First-principles data

According to r2SCAN meta-GGA, the 36 Ga atoms in amorphous Ga-Zn oxide (Ga:Zn = 1:1) (defect-free, quenched sample 3) (remark: not checked against measurements; a learned potential made the glass) has a standard deviation of the initial-state Ga 1s core-level shift across atoms of 0.27 eV, a minimum initial-state ΔBE(Ga 1s) referenced to the average BE of -0.63 eV and a largest positive deviation of the initial-state Ga 1s core-electron binding energy (CEBE) from its mean over the atoms of 0.65 eV.